DFT results

| Formula | Symmetry | Case | Functional | Remark | Result |
|---|---|---|---|---|---|
| ZnInGaO4 (zinc indium gallium oxide) | R3m | As_In, ordered approximant, net defect charge +2 e, 1×10²⁶ defects/m³, e-ph scattering omitted | PBEsol (partly with r²SCAN force constants) + T-matrix and Boltzmann transport | the same calculation in r2SCAN missed its lab check on dopants that give free carriers; the defect's scattering is probably a little low; the real, disordered material conducts heat much less well | lattice thermal conductivity at 300 K (along c) 14.8 W/(m K) |
| 3C-SiC | - | Ca_C, defect charge +2, Ca in a relaxed off-site position, scattering by free carriers excluded | PBEsol (partly with r²SCAN force constants) + T-matrix and Boltzmann transport | the same calculation in r2SCAN missed its lab check on dopants that give free carriers; the defect's scattering is probably a little low; may not be converged in the phonon mesh; rough, as it's largely extrapolated to long waves; from a small supercell, whose images affect the defect strongly | lattice thermal conductivity at 300 K (1e21 defects/cm³) 65.6 W/(m K) |